{"compound": "C4H16B5NO11", "space_group": "P1", "system": "under biaxial strain of +1.5% in the (001) plane, other dimensions fixed", "method": "PBEsol+D3", "calculated minimum vertical band gap [eV]": 5.780}
{"compound": "B2Cl3I3", "space_group": "P-6", "system": "pressure: 1 GPa", "method": "B3LYP", "calculated minimum vertical band gap [eV]": 4.093}
{"compound": "RbPbBi", "space_group": "P63mc", "system": "using the RbSnBi cell parameters", "method": "HSE06", "calculated minimum vertical band gap [eV]": 0.447}
{"compound": "SrCu3InS4", "space_group": "Ama2", "method": "rSCAN", "calculated minimum vertical band gap [eV]": 1.181}
{"compound": "K2HfHF5", "space_group": "Amm2", "system": "pressure: 16 GPa", "method": "PBEsol", "calculated minimum vertical band gap [eV]": 5.609}
{"compound": "Y2GeCl2", "space_group": "R-3m", "method": "HSE06+D3(BJ)", "calculated minimum vertical band gap [eV]": 1.070}
{"compound": "C8H10N2O6", "space_group": "P1", "system": "-2.4% uniaxial deformation along [100]", "method": "HSE06+D3(BJ)", "calculated minimum vertical band gap [eV]": 4.570}
{"compound": "C14H22Cl2Cu2N4O2", "space_group": "P-1", "method": "HSE06+D3(BJ)", "calculated minimum vertical band gap [eV]": 1.470}
{"compound": "Pb2HgS2Cl2", "space_group": "C2/m", "system": "(001)-plane biaxial strain: +2%", "method": "HSE06", "calculated minimum vertical band gap [eV]": 3.222, "strain-induced change in total energy [meV atom⁻¹]": 3.590, "mean in-plane stress σ∥ (positive = tensile) [GPa]": 0.905}
{"compound": "Mg2SnSiAs4", "space_group": "I-4", "system": "(100)-plane biaxial strain: -2%", "method": "PBEsol", "calculated minimum vertical band gap [eV]": 1.086}
{"compound": "Mg4Be3S6Se", "space_group": "R3m", "method": "r²SCAN", "calculated minimum vertical band gap [eV]": 3.809}
{"compound": "ZrMoWO8", "space_group": "Cm", "system": "+1.5% uniaxial deformation along [010]", "method": "HSE06", "calculated minimum vertical band gap [eV]": 4.224}
{"compound": "Fr2SnH6", "space_group": "P-3m1", "method": "TASK", "calculated minimum vertical band gap [eV]": 3.115}
{"compound": "BeCd2SeTe2", "space_group": "Imm2", "method": "PBEsol", "calculated minimum vertical band gap [eV]": 0.914}
{"compound": "Ti4PtS10", "space_group": "C2/m", "system": "using the Sn4PtS10 cell parameters", "method": "GW (G₀W₀@r2SCAN)", "calculated minimum vertical band gap [eV]": 1.471}
{"compound": "C14H8Te2", "space_group": "P21/c", "method": "rVV10", "calculated minimum vertical band gap [eV]": 1.778}
{"compound": "Zn4S2SeTe", "space_group": "Pm", "system": "(001)-plane biaxial strain: -1.6%", "method": "r²SCAN", "calculated minimum vertical band gap [eV]": 1.144}
{"compound": "KLiSn4I10", "space_group": "I422", "method": "HSE06@PBE", "calculated minimum vertical band gap [eV]": 2.142}
{"compound": "HgBi2O4", "space_group": "C2/m", "method": "HISS", "calculated minimum vertical band gap [eV]": 3.608}
{"compound": "C14H14Cl2N2OHg", "space_group": "P-1", "method": "LDA", "calculated minimum vertical band gap [eV]": 2.037}
{"compound": "Ba2LaSbO6", "space_group": "R-3", "system": "-1% biaxial strain in the (0001) plane", "method": "PBEsol", "calculated minimum vertical band gap [eV]": 4.159}
{"compound": "Sn2PtS6", "space_group": "P-3m1", "method": "DD-RSH-CAM", "calculated minimum vertical band gap [eV]": 2.355}
{"compound": "C14N2H6SeS", "space_group": "P1", "system": "pressure: 6 GPa", "method": "optB88-vdW", "calculated minimum vertical band gap [eV]": 1.497}
{"compound": "MgZn3S3Te", "space_group": "P3m1", "system": "[0001], [1-100] shear strain component = +6.75%", "method": "r²SCAN", "calculated minimum vertical band gap [eV]": 0.857}
{"compound": "LaAuO3", "space_group": "Ama2", "method": "optB88-vdW", "calculated minimum vertical band gap [eV]": 1.651}
{"compound": "In2Ga3Al3P8", "space_group": "P3m1", "method": "TASK", "calculated minimum vertical band gap [eV]": 1.984}
{"compound": "KCO2H", "space_group": "Cmcm", "method": "DSH", "calculated minimum vertical band gap [eV]": 9.274}
{"compound": "B2Al4Sb3As3", "space_group": "P3m1", "method": "HSE06", "calculated minimum vertical band gap [eV]": 0.669}
{"compound": "Mg3Zn2Se2Te3", "space_group": "Imm2", "method": "AM05", "calculated minimum vertical band gap [eV]": 1.794}
{"compound": "Cs2RbAsF6", "space_group": "Fm-3m", "method": "OFR2", "calculated minimum vertical band gap [eV]": 4.458}
{"compound": "rock-salt KBr", "space_group": "Fm-3m", "system": "-3% uniaxial strain along [111]", "experiment": "unstrained KBr (Fm-3m): band gap = 7.4 eV", "method": "GW (G₀W₀@r2SCAN)", "calculated minimum vertical band gap [eV]": 7.308}
{"compound": "BaCaAl4O8", "space_group": "Pm", "method": "LDA", "calculated minimum vertical band gap [eV]": 4.292}